First-principles data

A two-dimensional structure of ordered InTe0.25Se0.5S0.25 (Pm) (2L) was studied in PBEsol+D3(BJ) (remark: doubtful), where its electron affinity χ equals 4.61 eV.
The (100) facet of ordered Hf0.5Zr0.5O2 (Pmmn) (7.1 Å thick) was studied in r2SCAN, where its electron affinity χ equals 2.05 eV.
The (100) facet of LiBeP (P4/nmm) (5.4 Å thick) was studied in PBE, where its electron affinity χ equals 3.70 eV.
The (100) facet of SrZrO3 (Pnma) (11.8 Å thick) was studied in HSE06, where its electron affinity χ equals 1.67 eV.
The (10-10) facet of wurtzite CdTe (16.2 Å thick) was studied in HSE06@PBE, where its electron affinity χ equals 4.02 eV. Experiment gives CdTe (zinc blende, F-43m) an electron affinity of 4.3 eV.
The (010) facet of ordered PbZr0.5Ti0.5O3 (Amm2) (16.1 Å thick) was studied in LDA, where its electron affinity χ equals 3.12 eV.
Within r2SCAN, the (001) surface of NaSbO2 (C2/c) (6.6 Å film) is found to have an electron affinity χ of 2.96 eV.
Within HSE06+D3(BJ)-ATM, a two-dimensional structure of Sn2AsPCl2 (Pm) (1 ML) (remark: doubtful) is found to have an electron affinity χ of 3.83 eV.
Within PBEsol, the (11-20) facet of AlBN2 (P3m1) (8.6 Å thick) is found to have an electron affinity χ of 2.49 eV.
Within LDA, the (11-20) facet of InBNSb (R3m) (3.6 Å thick) is found to have an electron affinity χ of 3.56 eV.
Within HSE06@PBE, the (010) facet of ordered In0.5Ga0.5N (Pmc2_1) (11.8 Å thick) is found to have an electron affinity χ of 4.58 eV.
Within PBE, the (100) facet of ordered Ga0.2Al0.8As (I-4) (4.5 Å thick) is found to have an electron affinity χ of 4.43 eV.